Calculations on the Y-Ru-Cd compound Y10RuCd3 [P63/mmc, no. 194] with DFT-r2SCAN yield a states at the Fermi level per eV per atom of its element (Y 4d) of 0.75, a states at the Fermi level per eV per atom of its element (Ru 4d) of 0.20 and a states at the Fermi level per eV per atom of its element (Cd 4d) of 0.013. Calculations on calcium plutonium sulfide (Ca5PuS6) [C2/m, no. 12] with DFT-r2SCAN yield a states at the Fermi level per eV per atom of its element (Ca 3d) of 0.20, a states at the Fermi level per eV per atom of its element (Pu 6d) of 0.31, a states at the Fermi level per eV per atom of its element (Pu 5f) of 3.11 and a states at the Fermi level per eV per atom of its element (S 3p) of 0.023.